Simulation summary

HSE06 (relaxed in HSE06) run on one added water molecule, intact or split into two hydroxyls, in amorphous Ga-Zn oxide (Ga:Zn = 1:1), mean over sites beside voids (remark: a learned potential made the glass; not checked against measurements, and a related check on crystals missed) finished: reaction energy for dissociation of the molecule into two hydroxyls = -0.35 eV